DFT results

## monoclinic Cs3O3Y [C2/m]
DFT (r2SCAN) results
density: 4.70 g/cc
signed distance to the hull of all other phases (positive above): 32 meV atom⁻¹
atomization energy per atom: 4.20 eV per atom

## orthorhombic AgCoF4 [Cmmm]
r2SCAN+U results
calculated minimum direct band gap: 0.83 eV

## monoclinic Ag2LiO4V [Pc]
hybrid DFT (HSE06) results
calculated energy band gap: 3.09 eV

## LuIr3B [P-6m2]
DFT (r2SCAN) results
net spin moment: 0.00 μB per atom

## SrSn [Cmcm]
DFT-PBE results
net spin moment: 0.00 μB per atom

## LiScS2 [Cm]
hybrid DFT (HSE06) results
calculated minimum direct band gap: 1.94 eV

## hexagonal Fe3Nb4 [P6/mmm]
DFT (r2SCAN) results
maximum local magnetic moment: 2.35 Bohr magnetons
spontaneous magnetization: 0.59 T
abs(P(E_F)): 5 %
E(lowest non-FM order) − E(FM): 6 meV per magnetic atom

## cubic GaIrLiTa [F-43m]
DFT-PBE results
net spin moment: 0.00 μB per atom

## tetragonal AuHg3Y4 [P4/mmm]
DFT (r2SCAN) results
calculated energy band gap: 0.00 eV

## orthorhombic cobalt tetrafluoride [Cmce]
r2SCAN+U results
maximum local magnetic moment: 2.26 Bohr magnetons
spontaneous magnetization: 0.00 T
E(lowest non-FM order) − E(FM): -19.9 meV per magnetic atom

## BaGa2SnSe6 [P1]
HSEsol results
net spin moment: 0.00 μB per atom

## hexagonal GePtY [P-62m]
DFT (r2SCAN) results
density: 10.40 g/cc
atomization energy per atom: 5.69 eV per atom
total density of states (TDOS) at E_F: 0.411 per eV per atom

## tetragonal Ag3GdMg4Pd2 [I4/m]
DFT (r2SCAN) results
E_form: -0.40 eV per atom

## La2NiCrO6 [P63/mmc]
r2SCAN+rVV10 results
density: 6.63 g/cc
atomization energy per atom: 5.89 eV per atom
total density of states (TDOS) at E_F: 0.157 per eV per atom

## tetragonal K2Pt4Si [I-4m2]
DFT (r2SCAN) results
net spin moment: 0.00 μB per atom

## tetragonal AlMn6Si5Y [P4mm]
DFT (r2SCAN) results
remark: the magnetic order is undecided
maximum local magnetic moment: 2.92 Bohr magnetons
spontaneous magnetization: 0.29 T
abs(P(E_F)): 8 %

## tetragonal Ba3FeO7Os [I4mm]
r2SCAN with spin-orbit coupling, self-consistent results
self-consistent r2SCAN magnetocrystalline anisotropy constant K: 5.96 MJ/m³
magnetocrystalline anisotropy energy per magnetic site in r2SCAN with self-consistent spin-orbit coupling: 3.274 meV

## orthorhombic Mg(ClO4)2·6H2O [Pmn2_1]
r2SCAN+D3 results
volume per atom: 9.2 Å³ per atom

## antifluorite potassium hexachloroplatinate
HSE06 under pressure (with r2SCAN+rVV10's cells and pressures) results
HSE06 hydrostatic gap deformation potential ∂E_g/∂ln V: 2.05 eV
HSE06 volume deformation potential of the minimum direct band gap: 2.05 eV

## NaCuNiF6 [P42/m]
r2SCAN+U results
E_form: -2.19 eV per atom

## tetragonal CoPPd5 [P4/mmm]
DFT (r2SCAN) results
volume per atom: 14.6 Å³ per atom

## hexagonal GePtTh [P6_3mc]
PBEsol, at 300 K with vibrations results
PBEsol volume at 300 K including vibrational effects: 21.35 Å³ per atom

## RbCaPt4 [Cmmm]
DFT (r2SCAN) results
density: 11.51 g/cc
total density of states (TDOS) at E_F: 0.41 per eV per atom

## orthorhombic As4CaFeLa [Fmm2]
DFT (r2SCAN) results
maximum local magnetic moment: 2.88 Bohr magnetons
spontaneous magnetization: 0.00 T
abs(P(E_F)): 0.0 %
E(lowest non-FM order) − E(FM): -410 meV per magnetic atom

## Mg2Zr7Pt [P4mm]
DFT (r2SCAN) results
density: 6.64 g/cc
signed distance to the hull of all other phases (positive above): 72 meV atom⁻¹
atomization energy per atom: 5.09 eV per atom
total density of states (TDOS) at E_F: 0.90 per eV per atom

## rhombohedral Mo3S4 [R-3]
r2SCAN+rVV10 results
E_form: -0.78 eV per atom

## CsCl-type GdAg [Pm-3m]
DFT-PBE results
G-modulus: 26 GPa
elastic modulus: 68 GPa

## orthorhombic CaMn2NiO5 [Pbcm]
r2SCAN+U results
E_form: -2.13 eV per atom

## tetragonal Li2MnPbS4 [I-42m]
DFT (r2SCAN) results
volume per atom: 20.9 Å³ per atom

## orthorhombic Os2ReU2 [Cmcm]
DFT (r2SCAN) results
net spin moment: 0.00 μB per atom

## triclinic Fe3La4O12 [P-1]
DFT (r2SCAN) results
density: 6.48 g/cc
signed distance to the hull of all other phases (positive above): -24 meV atom⁻¹
atomization energy per atom: 6.08 eV per atom

## orthorhombic CsCuSe3Ti [Cmcm]
DFT (r2SCAN) results
calculated energy band gap: 0.00 eV